DFT results

Q: What does r2SCAN+D3(BJ) give for a neutral vacancy on the barium sublattice in BaCaZnSe3 (barium calcium zinc selenide) [Cmcm, #63] (36-atom supercell, elemental reference states)?
A: The defect formation enthalpy ΔHf is 7.48 eV.